Computed values

RPBE ΔSCF on r2SCAN+rVV10 geometries predicts that a Si atom (bonded to 4 O, and to Si of the surface) of intact adsorbed Si(OEt)4 on bare C54-TiSi2(001) (coverage 0.64 per nm²) (remark: its lab check passed, but had no case like this; the thin slab distorts; the surface is metastable, as it has a lower form) has a Si 2p3/2 BE (vs. EF, one-point calibration to experiment) of 101.56 eV and a Si 2p3/2 BE shift from the substrate signal of 2.48 eV. r2SCAN ΔSCF on r2SCAN+rVV10 geometries gives a Si atom (in Cl4H3N2Si2; bonded to N, Cl and Si, and to N of the surface) of the adsorbed product of the step N-Si(SiCl3)Cl2* + N2H4 → N-Si(SiCl3)Cl(NHNH2)* + HCl (earlier: Si2Cl6 binds at N-H and loses Cl as HCl; SiCl3 = trichlorosilyl) on β-Si3N4(0001) surface with 6.0 NH2 and 6.0 NH groups per nm² (θ = 0.67 nm⁻²) (remark: its lab check passed, but had no case like this; the product may have lower forms) an EB(Si 2p3/2) (adsorbate-free surface E_vac = 0, calibrated to one experimental line) of 105.99 eV, a Si 2p3/2 BE shift from the substrate signal of 1.32 eV, a Si 2p3/2 initial-state shift vs. the substrate line of 1.24 eV and a Si 2p3/2 core-level shift from the substrate line (final-state part only) of 0.08 eV. HSE06 ΔSCF on r2SCAN+rVV10 geometries predicts that a Si atom (bonded to C and 2 Cl, and to 2 O of the surface) of intact adsorbed Si(nPr)Cl3 on hydroxylated monoclinic ZrO2(-111), with 4.5 bridging OH per nm² (coverage 0.75 per nm²) (remark: its lab check passed, but had no case like this; partly dissociated, with a bond stretched by over 18%; at best metastable, as a reacted form is lower; a bond of the surface opens) has an EB(Si 2p3/2) (adsorbate-free surface E_vac = 0, calibrated to one experimental line) of 107.18 eV. PBEsol ΔSCF on r2SCAN+rVV10 geometries gives a Si atom (bonded to 2 N and 2 C) of intact adsorbed SiMe2(NMe2)2 on pristine Si0.5Ge0.5(100) with buckled dimers in a p(2×2) arrangement (θ = 0.82 nm⁻²) (remark: its lab check passed, but had no case like this; one random arrangement of the alloy; at best metastable, as a reacted form is lower) an EB(Si 2p3/2) (adsorbate-free surface E_vac = 0, calibrated to one experimental line) of 106.64 eV and a Si 2p3/2 BE shift from the substrate signal of 2.35 eV. r2SCAN ΔSCF on r2SCAN+rVV10 geometries predicts that a Si atom (in a molecule with no bond to the surface; bonded to 3 O and C) of intact adsorbed Si(nPr)(OMe)3 on (101) surface of α-cristobalite SiO2 bearing 2.4 trimethylsiloxy and 2.4 OH groups per square nanometer (θ = 0.61 nm⁻²) (remark: its lab check passed, but had no case like this; one of several forms of this termination) has an EB(Si 2p3/2) (adsorbate-free surface E_vac = 0, calibrated to one experimental line) of 106.84 eV, a Si 2p3/2 BE shift from the substrate signal of -1.00 eV, a Si 2p3/2 initial-state shift vs. the substrate line of -0.88 eV and a Si 2p3/2 core-level shift from the substrate line (final-state part only) of -0.12 eV. PBEsol ΔSCF on r2SCAN+rVV10 geometries gives a surface Si atom (bonded to 3 Si, and to Si of the adsorbate; 0.4 Å below the adsorbate-free surface's top heavy atom) beside reacted SiH2(NEt2)2 (split into C4H12NSi (on Si) and C4H10N (on Si)) on clean (100) surface of silicon with p(2×2) ordering of buckled dimers (θ = 0.42 nm⁻²) (remark: its lab check passed, but had no case like this; other products may be lower) an EB(Si 2p3/2) (adsorbate-free surface E_vac = 0, calibrated to one experimental line) of 104.46 eV and a Si 2p3/2 BE shift from the substrate signal of 0.12 eV. RPBE ΔSCF on r2SCAN+rVV10 geometries gives a Si atom (bonded to 3 H and Cl, and to N of the surface) of intact adsorbed SiH3Cl on clean TiN(100) (θ = 0.86 nm⁻²) (remark: its lab check passed, but had no case like this; at best metastable, as a reacted form is lower) a Si 2p3/2 BE (vs. EF, one-point calibration to experiment) of 101.93 eV. HSE06 ΔSCF on r2SCAN+rVV10 geometries gives a Si atom (bonded to 2 C and 2 Cl, and to O of the surface) of intact adsorbed SiMe2Cl2 on a-HfO2 with OH coverage of 6.7 nm⁻² (θ = 0.84 nm⁻²) (remark: its lab check passed, but had no case like this; one small patch, and a learned potential made the glass; at best metastable, as a reacted form is lower; a bond of the surface opens) an EB(Si 2p3/2) (adsorbate-free surface E_vac = 0, calibrated to one experimental line) of 106.48 eV.